DFT results

We ran r2SCAN+rVV10 on the β-Si3N4(10-10) surface with NH2 and NH densities of 4.5 and 4.5 per nm², after 6.0 HCl per nm² were adsorbed (1.32 nm² cell) and found that its mean Bader charge before the modification (surface N bonded to 1 H of the added atoms) is -1.57 e and its mean Bader charge after the modification (surface N bonded to 1 H of the added atoms) is -1.47 e.

We ran r2SCAN+rVV10 on a bilayer of GaSe-type Ga2SSe (Se-Ga-Ga-S from the bottom) on ZrS2 in AbC BaaB stacking (sites lettered from the bottom, anions in capitals, strained to a common lattice) (remark: not checked against measurements) and found that its valence band maximum relative to the vacuum above (at 0.21 of the way from Γ to K) is -6.288 eV, its share of the valence band maximum on layer 1 from the bottom is 8 %, its share of the valence band maximum on layer 2 from the bottom is 92 %, its conduction band minimum relative to the vacuum above (at M) is -5.515 eV, its share of the conduction band minimum on layer 1 from the bottom is 99 % and its share of the conduction band minimum on layer 2 from the bottom is 1 %.